{"formula": "In4GaSb5", "sg": "I-4, no. 82", "xc": "DFT (PBEsol)", "elastic constant C44 [GPa]": 28.92, "Poisson's ratio (Voigt–Reuss–Hill average)": 0.285, "empirical Vickers hardness estimate [GPa]": 3.353, "polycrystalline longitudinal sound velocity [km s⁻¹]": 3.611, "transverse sound velocity vt of the polycrystalline aggregate [km s⁻¹]": 1.979, "Debye temperature from elastic constants [K]": 204.2}
{"formula": "Pb5SnS5Se", "sg": "P3m1, no. 156", "xc": "PET-MAD-S 1.6 (machine-learned potential)", "elastic constant C44 [GPa]": 41.33, "Poisson's ratio (Voigt–Reuss–Hill average)": 0.290, "polycrystalline longitudinal sound velocity [km s⁻¹]": 3.543, "transverse sound velocity vt of the polycrystalline aggregate [km s⁻¹]": 1.927, "Debye temperature from elastic constants [K]": 213.6}
{"formula": "Y2Ru3Cu", "sg": "R-3m, no. 166", "xc": "MACE-MPA-0 (machine-learned potential)", "elastic constant C44 [GPa]": 38.31, "Poisson's ratio (Voigt–Reuss–Hill average)": 0.366, "polycrystalline longitudinal sound velocity [km s⁻¹]": 4.837, "transverse sound velocity vt of the polycrystalline aggregate [km s⁻¹]": 2.221, "Debye temperature from elastic constants [K]": 285.6}
{"formula": "TiAgAl3", "sg": "P3m1, no. 156", "xc": "PET-MAD-S 1.6 (machine-learned potential)", "elastic constant C44 [GPa]": 40.99, "Poisson's ratio (Voigt–Reuss–Hill average)": 0.303, "polycrystalline longitudinal sound velocity [km s⁻¹]": 5.981, "transverse sound velocity vt of the polycrystalline aggregate [km s⁻¹]": 3.181, "Debye temperature from elastic constants [K]": 405.0}
{"formula": "TaNbMoNi", "sg": "F-43m, no. 216", "xc": "DFT (PBEsol)", "elastic constant C44 [GPa]": 86.58, "intraband plasma frequency ωp (isotropic average) [eV]": 5.588, "direction-averaged ρλ [10⁻¹⁶ Ω m²]": 6.400, "Poisson's ratio (Voigt–Reuss–Hill average)": 0.364, "polycrystalline longitudinal sound velocity [km s⁻¹]": 5.189, "transverse sound velocity vt of the polycrystalline aggregate [km s⁻¹]": 2.402}
{"formula": "Na2BaS2", "sg": "P-3m1, no. 164", "xc": "PET-MAD-S 1.6 (machine-learned potential)", "elastic constant C44 [GPa]": 25.93, "Poisson's ratio (Voigt–Reuss–Hill average)": 0.245, "polycrystalline longitudinal sound velocity [km s⁻¹]": 4.724, "transverse sound velocity vt of the polycrystalline aggregate [km s⁻¹]": 2.746, "Debye temperature from elastic constants [K]": 302.9}
{"formula": "MgLaYAl", "sg": "F-43m, no. 216", "xc": "HSE06 hybrid DFT", "elastic constant C44 [GPa]": 55.81, "Poisson's ratio (Voigt–Reuss–Hill average)": 0.210, "polycrystalline longitudinal sound velocity [km s⁻¹]": 4.789, "transverse sound velocity vt of the polycrystalline aggregate [km s⁻¹]": 2.902, "Debye temperature from elastic constants [K]": 318.3}
{"formula": "CsCd4As3", "sg": "P4/mmm, no. 123", "xc": "PET-OMAD-S (machine-learned potential)", "elastic constant C44 [GPa]": 11.43, "Poisson's ratio (Voigt–Reuss–Hill average)": 0.279, "polycrystalline longitudinal sound velocity [km s⁻¹]": 2.802, "transverse sound velocity vt of the polycrystalline aggregate [km s⁻¹]": 1.552, "Debye temperature from elastic constants [K]": 172.0}
{"formula": "Sn2Sb2STe4", "sg": "P-3m1, no. 164", "xc": "rVV10", "elastic constant C44 [GPa]": 30.49, "Poisson's ratio (Voigt–Reuss–Hill average)": 0.252}
{"formula": "Sr4ZnO5", "sg": "I4/mmm, no. 139", "xc": "rigid-ion Morse (force field)", "elastic constant C44 [GPa]": 32.68, "Poisson's ratio (Voigt–Reuss–Hill average)": 0.267, "polycrystalline longitudinal sound velocity [km s⁻¹]": 5.133, "transverse sound velocity vt of the polycrystalline aggregate [km s⁻¹]": 2.893, "Debye temperature from elastic constants [K]": 382.1}
{"formula": "Ag2CaSnSe4", "sg": "I-42m, no. 121", "xc": "SevenNet-l3i5 (machine-learned potential)", "elastic constant C44 [GPa]": 9.61, "Poisson's ratio (Voigt–Reuss–Hill average)": 0.419, "polycrystalline longitudinal sound velocity [km s⁻¹]": 3.023, "transverse sound velocity vt of the polycrystalline aggregate [km s⁻¹]": 1.130, "Debye temperature from elastic constants [K]": 122.5}
{"formula": "WMoPd4", "sg": "P4/mmm, no. 123", "xc": "PET-OMAD-S (machine-learned potential)", "elastic constant C44 [GPa]": 115.8, "Poisson's ratio (Voigt–Reuss–Hill average)": 0.309, "polycrystalline longitudinal sound velocity [km s⁻¹]": 5.144, "transverse sound velocity vt of the polycrystalline aggregate [km s⁻¹]": 2.703, "Debye temperature from elastic constants [K]": 366.9}
{"formula": "BaAl2Sn3", "sg": "P6/mmm, no. 191", "xc": "SevenNet-0 (machine-learned potential)", "elastic constant C44 [GPa]": 7.06, "Poisson's ratio (Voigt–Reuss–Hill average)": 0.399, "polycrystalline longitudinal sound velocity [km s⁻¹]": 3.278, "transverse sound velocity vt of the polycrystalline aggregate [km s⁻¹]": 1.344, "Debye temperature from elastic constants [K]": 149.4}
{"formula": "AgTlSiSe4", "sg": "I-4, no. 82", "xc": "PET-MAD-S 1.6 (machine-learned potential)", "elastic constant C44 [GPa]": 21.66, "Poisson's ratio (Voigt–Reuss–Hill average)": 0.281, "polycrystalline longitudinal sound velocity [km s⁻¹]": 3.010, "transverse sound velocity vt of the polycrystalline aggregate [km s⁻¹]": 1.661, "Debye temperature from elastic constants [K]": 185.2}
{"formula": "Si2SeS3", "sg": "P-3m1", "xc": "PET-OMat-S+D3(BJ) (machine-learned potential)", "elastic constant C44 [GPa]": 3.83, "highest phonon frequency at q = 0 for the cell used in the calculation [cm⁻¹]": 549.4, "ΔE_mix vs. P-3m1 SiS2 and P-3m1 SiSe2 [meV per atom]": 10.37, "Poisson's ratio (Voigt–Reuss–Hill average)": 0.278}
{"formula": "GeNb2SiSb2", "sg": "P-4m2", "xc": "PET-OMat-S (machine-learned potential)", "elastic constant C44 [GPa]": 88.86, "Poisson's ratio (Voigt–Reuss–Hill average)": 0.243, "polycrystalline longitudinal sound velocity [km s⁻¹]": 5.386, "transverse sound velocity vt of the polycrystalline aggregate [km s⁻¹]": 3.140, "Debye temperature from elastic constants [K]": 388.3}
{"formula": "GaBNAs", "sg": "P-6m2, no. 187", "xc": "PET-OMAD-S+D3(BJ) (machine-learned potential)", "remark": "doubtful: it relaxed to a cell whose proportions differ from the given one's by over 8%", "elastic constant C44 [GPa]": 2.10, "Poisson's ratio (Voigt–Reuss–Hill average)": 0.309}
{"formula": "RhF3", "sg": "R-3c", "xc": "DFT (PBEsol)", "elastic constant C44 [GPa]": 65.55, "Poisson's ratio (Voigt–Reuss–Hill average)": 0.253, "polycrystalline longitudinal sound velocity [km s⁻¹]": 4.491, "transverse sound velocity vt of the polycrystalline aggregate [km s⁻¹]": 2.582, "Debye temperature from elastic constants [K]": 376.4}
{"formula": "GeHf2C3", "sg": "P3m1, no. 156", "xc": "MACE-MPA-0 (machine-learned potential)", "elastic constant C44 [GPa]": 21.87, "Poisson's ratio (Voigt–Reuss–Hill average)": 0.374, "polycrystalline longitudinal sound velocity [km s⁻¹]": 4.686, "transverse sound velocity vt of the polycrystalline aggregate [km s⁻¹]": 2.103, "Debye temperature from elastic constants [K]": 288.3}
{"formula": "V2Os3", "sg": "I4/mmm, no. 139", "xc": "PET-OMat-S (machine-learned potential)", "elastic constant C44 [GPa]": 106.3, "Poisson's ratio (Voigt–Reuss–Hill average)": 0.324, "polycrystalline longitudinal sound velocity [km s⁻¹]": 5.186, "transverse sound velocity vt of the polycrystalline aggregate [km s⁻¹]": 2.644, "Debye temperature from elastic constants [K]": 365.0}
{"formula": "Sc3Ga2Al2N7", "sg": "R-3m, no. 166", "xc": "PET-OMat-S (machine-learned potential)", "elastic constant C44 [GPa]": 130.4, "Poisson's ratio (Voigt–Reuss–Hill average)": 0.226, "polycrystalline longitudinal sound velocity [km s⁻¹]": 8.957, "transverse sound velocity vt of the polycrystalline aggregate [km s⁻¹]": 5.327, "Debye temperature from elastic constants [K]": 811.2}
{"formula": "YGa4AlAs6", "sg": "P3m1, no. 156", "xc": "MACE-MPA-0 (machine-learned potential)", "elastic constant C44 [GPa]": 1.80, "Poisson's ratio (Voigt–Reuss–Hill average)": 0.410}
{"formula": "Ra2MgF6", "sg": "I4/mmm, no. 139", "xc": "PET-MAD-S 1.6 (machine-learned potential)", "elastic constant C44 [GPa]": 23.83, "Poisson's ratio (Voigt–Reuss–Hill average)": 0.313, "polycrystalline longitudinal sound velocity [km s⁻¹]": 3.738, "transverse sound velocity vt of the polycrystalline aggregate [km s⁻¹]": 1.949, "Debye temperature from elastic constants [K]": 254.6}
{"formula": "Re3Si4", "sg": "I4/mmm, no. 139", "xc": "PET-OMat-S (machine-learned potential)", "elastic constant C44 [GPa]": 75.59, "Poisson's ratio (Voigt–Reuss–Hill average)": 0.301, "polycrystalline longitudinal sound velocity [km s⁻¹]": 5.750, "transverse sound velocity vt of the polycrystalline aggregate [km s⁻¹]": 3.068, "Debye temperature from elastic constants [K]": 430.5}
{"formula": "Zr3Sc3Ru2Pd4", "sg": "I4/mmm, no. 139", "xc": "MACE-MPA-0 (machine-learned potential)", "elastic constant C44 [GPa]": 44.47, "Poisson's ratio (Voigt–Reuss–Hill average)": 0.358, "polycrystalline longitudinal sound velocity [km s⁻¹]": 4.820, "transverse sound velocity vt of the polycrystalline aggregate [km s⁻¹]": 2.264, "Debye temperature from elastic constants [K]": 288.8}
{"formula": "La3Au3BiSbPH3", "sg": "R3, no. 146", "xc": "SevenNet-0+D3(BJ) (machine-learned potential)", "elastic constant C44 [GPa]": 24.87, "highest phonon frequency at q = 0 for the cell used in the calculation [cm⁻¹]": 1186, "ΔE_mix vs. R3 La3Au3Bi2SbH3 and R3 La3Au3SbP2H3 [meV per atom]": -2.994, "Poisson's ratio (Voigt–Reuss–Hill average)": 0.400, "polycrystalline longitudinal sound velocity [km s⁻¹]": 3.044, "transverse sound velocity vt of the polycrystalline aggregate [km s⁻¹]": 1.241}
{"formula": "BaIrAsO6", "sg": "P312", "xc": "SOGGA", "elastic constant C44 [GPa]": 35.59, "largest single-site spin moment (m_max) [μ_B]": 1.066, "Poisson's ratio (Voigt–Reuss–Hill average)": 0.327, "polycrystalline longitudinal sound velocity [km s⁻¹]": 5.038, "transverse sound velocity vt of the polycrystalline aggregate [km s⁻¹]": 2.555, "Debye temperature from elastic constants [K]": 351.1}
{"formula": "ZrNiCuSi2", "sg": "I-4m2, no. 119", "xc": "MACE-MPA-0 (machine-learned potential)", "elastic constant C44 [GPa]": 93.07, "Poisson's ratio (Voigt–Reuss–Hill average)": 0.272, "polycrystalline longitudinal sound velocity [km s⁻¹]": 6.285, "transverse sound velocity vt of the polycrystalline aggregate [km s⁻¹]": 3.517, "Debye temperature from elastic constants [K]": 483.6}
{"formula": "Mg2SnSiP4", "sg": "I-4, no. 82", "xc": "PET-OMat-S (machine-learned potential)", "elastic constant C44 [GPa]": 44.67, "Poisson's ratio (Voigt–Reuss–Hill average)": 0.284, "polycrystalline longitudinal sound velocity [km s⁻¹]": 6.094, "transverse sound velocity vt of the polycrystalline aggregate [km s⁻¹]": 3.348, "Debye temperature from elastic constants [K]": 388.9}
{"formula": "Ta3MoGa2C2", "sg": "P3m1, no. 156", "xc": "MACE-MPA-0 (machine-learned potential)", "elastic constant C44 [GPa]": 118.7, "Poisson's ratio (Voigt–Reuss–Hill average)": 0.264, "polycrystalline longitudinal sound velocity [km s⁻¹]": 5.146, "transverse sound velocity vt of the polycrystalline aggregate [km s⁻¹]": 2.916, "Debye temperature from elastic constants [K]": 399.1}
{"formula": "ScCu2In3", "sg": "P6/mmm, no. 191", "xc": "PET-OMat-S (machine-learned potential)", "elastic constant C44 [GPa]": 28.28, "Poisson's ratio (Voigt–Reuss–Hill average)": 0.323, "polycrystalline longitudinal sound velocity [km s⁻¹]": 3.987, "transverse sound velocity vt of the polycrystalline aggregate [km s⁻¹]": 2.037, "Debye temperature from elastic constants [K]": 248.8}
{"formula": "HfO2", "sg": "P42/nmc", "measured": "HfO2 (phase not stated): Poisson's ratio 0.25 (bulk value)", "xc": "DFT (PBEsol)", "elastic constant C44 [GPa]": 30.17, "Poisson's ratio (Voigt–Reuss–Hill average)": 0.333}